Computed values

| Formula | System | Method | Remark | Result |
|---|---|---|---|---|
| Cl-precovered (10.3 atoms/nm²), Si-terminated C54-TiSi₂(111) with adsorbed SiH₂I₂ | periodic surface cell of 1.36 square nanometres | RPBE//rev-vdW-DF2 | the same calculation in rev-vdW-DF2 missed its lab check on clean surfaces; the surface itself rearranges; the layer rearranges into a lower form than its reference; a pose with a barely broken bond is lower; an adsorbed state may be short-lived; it may split as it lands; the layer has a lower arrangement that the search missed; may include a further rebuilding of the surface; it binds differently on the clean surface | ΔE_ads relative to the clean surface (positive = weaker adsorption) -0.03 eV |
| conversion of one W(CH₃)₆(g) with 3 CH₃CH(CH₃)OH(g) to W(s), releasing 3 CH₃C(CH₃)O(g) and 6 CH₄(g) | - | ωB97M-V with measured sublimation enthalpies | this method missed its lab check | ΔH_r at 298 K -5.77 eV |
| ring fragment cyclo[CH(Si)CHCHCHCH] adsorbed on the Si-terminated Mo₅Si₃(110) facet | - | rev-vdW-DF2 | some starts fell apart, so it may be short-lived | minimum adsorbate–surface Si–Mo distance 2.43 Å; minimum Si(ads)-Si(surf) bond distance 2.59 Å; minimum adsorbate–surface C–Si distance 1.94 Å; d_Si–C of the adsorbed species 1.95 Å; longest C–C bond in the adsorbed species 1.56 Å |
| initially bare Ag(100), after adsorbing 9.0 F per nm² | reaction F(g) → F(surface), 1.33 nm² cell | RPBE//r²SCAN+rVV10 | r2SCAN+rVV10 missed its lab check | coverage-averaged reaction energy, 0 → this coverage -3.05 eV |